| crystal | symmetry | case | method | remark | result |
|---|---|---|---|---|---|
| cubic Y2O3 | Ia-3 | vacancy of O next to a vacancy of Y, in its lowest form at each charge | HSE06 | the supercell may bias an open shell's anisotropy; not checked against measurements | change in formation energy at a hydrostatic volume change of -1.5% (charge -2, Fermi level at the valence band top) 133 meV; change in formation energy at a hydrostatic volume change of +1.5% (charge -2, Fermi level at the valence band top) -151 meV; change in formation energy at -2% biaxial strain in the (001) plane in the most favourable orientation (charge -2, Fermi level at the valence band top) 21 meV; change in formation energy at +2% biaxial strain in the (001) plane in the most favourable orientation (charge -2, Fermi level at the valence band top) -410 meV; change in formation energy at -1% strain under uniaxial stress along [110] in the most favourable orientation (charge -2, Fermi level at the valence band top) -26 meV; change in formation energy at +1% strain under uniaxial stress along [110] in the most favourable orientation (charge -2, Fermi level at the valence band top) -106 meV |
| InGaZnO4 | No. 10 | H_i, chemically ordered cations, lowest-energy relaxed structure in each charge state | HSE06 | not checked against measurements | change in formation energy at a hydrostatic volume change of -1.5% (charge +1, Fermi level at the valence band top) 98 meV; change in formation energy at a hydrostatic volume change of +1.5% (charge +1, Fermi level at the valence band top) -94 meV; change in formation energy at -2% biaxial strain in the (001) plane (charge +1, Fermi level at the valence band top) -102 meV; change in formation energy at +2% biaxial strain in the (001) plane (charge +1, Fermi level at the valence band top) 133 meV; change in formation energy at -1% strain under uniaxial stress along [100] (charge +1, Fermi level at the valence band top) -2 meV; change in formation energy at +1% strain under uniaxial stress along [100] (charge +1, Fermi level at the valence band top) 0 meV |
| zinc-blende AlAs | F-43m | C on As's site, in its lowest form at each charge | HSE06 | not checked against measurements | change in formation energy at a hydrostatic volume change of -1.5% (charge -1, Fermi level at the valence band top) -212 meV; change in formation energy at a hydrostatic volume change of +1.5% (charge -1, Fermi level at the valence band top) 203 meV; change in formation energy at -2% biaxial strain in the (001) plane (charge -1, Fermi level at the valence band top) -372 meV; change in formation energy at +2% biaxial strain in the (001) plane (charge -1, Fermi level at the valence band top) 156 meV; change in formation energy at -1% strain under uniaxial stress along [110] (charge -1, Fermi level at the valence band top) -133 meV; change in formation energy at +1% strain under uniaxial stress along [110] (charge -1, Fermi level at the valence band top) 39 meV |
| theta-TaN | P-6m2 | W on Ta's site | PBEsol | a doubtful electronic state; not checked against measurements | change in formation energy at a hydrostatic volume change of -1.5% -54 meV; change in formation energy at a hydrostatic volume change of +1.5% 53 meV; change in formation energy at -2% biaxial strain in the (001) plane -110 meV; change in formation energy at +2% biaxial strain in the (001) plane 94 meV; change in formation energy at -1% strain under uniaxial stress along [100] -15 meV; change in formation energy at +1% strain under uniaxial stress along [100] 22 meV |
| MgO | - | H_i, charge-state-specific ground-state geometry | HSE06 | not checked against measurements | change in formation energy at a hydrostatic volume change of -1.5% (charge -1, Fermi level at the valence band top) 178 meV; change in formation energy at a hydrostatic volume change of +1.5% (charge -1, Fermi level at the valence band top) -175 meV; change in formation energy at -2% biaxial strain in the (001) plane in the most favourable orientation (charge -1, Fermi level at the valence band top) 202 meV; change in formation energy at +2% biaxial strain in the (001) plane in the most favourable orientation (charge -1, Fermi level at the valence band top) -403 meV; change in formation energy at -1% strain under uniaxial stress along [110] in the most favourable orientation (charge -1, Fermi level at the valence band top) 39 meV; change in formation energy at +1% strain under uniaxial stress along [110] in the most favourable orientation (charge -1, Fermi level at the valence band top) -126 meV |
| hexagonal La2O3 | - | Si_La-O_i complex, charge-state-specific ground-state geometry | HSE06 | not checked against measurements | change in formation energy at a hydrostatic volume change of -1.5% (charge -1, Fermi level at the valence band top) 95 meV; change in formation energy at a hydrostatic volume change of +1.5% (charge -1, Fermi level at the valence band top) -107 meV; change in formation energy at -2% biaxial strain in the (001) plane (charge -1, Fermi level at the valence band top) -326 meV; change in formation energy at +2% biaxial strain in the (001) plane (charge -1, Fermi level at the valence band top) 8 meV; change in formation energy at -1% strain under uniaxial stress along [100] in the most favourable orientation (charge -1, Fermi level at the valence band top) -121 meV; change in formation energy at +1% strain under uniaxial stress along [100] in the most favourable orientation (charge -1, Fermi level at the valence band top) -48 meV |
| β-Si3N4 | - | Au_Si, charge-state-specific ground-state geometry | HSE06 | the spin is unsure; not checked against measurements | change in formation energy at a hydrostatic volume change of -1.5% (charge -1, Fermi level at the valence band top) 252 meV; change in formation energy at a hydrostatic volume change of +1.5% (charge -1, Fermi level at the valence band top) -256 meV; change in formation energy at -2% biaxial strain in the (001) plane (charge -1, Fermi level at the valence band top) 420 meV; change in formation energy at +2% biaxial strain in the (001) plane (charge -1, Fermi level at the valence band top) -571 meV; change in formation energy at -1% strain under uniaxial stress along [100] in the most favourable orientation (charge -1, Fermi level at the valence band top) -16 meV; change in formation energy at +1% strain under uniaxial stress along [100] in the most favourable orientation (charge -1, Fermi level at the valence band top) -170 meV |
| CaF2-type CoSi2 | - | Nb_Co | PBEsol | not checked against measurements | change in formation energy at a hydrostatic volume change of -1.5% 228 meV; change in formation energy at a hydrostatic volume change of +1.5% -222 meV; change in formation energy at -2% biaxial strain in the (001) plane in the most favourable orientation -25 meV; change in formation energy at +2% biaxial strain in the (001) plane in the most favourable orientation -726 meV; change in formation energy at -1% strain under uniaxial stress along [100] in the most favourable orientation -127 meV; change in formation energy at +1% strain under uniaxial stress along [100] in the most favourable orientation -115 meV |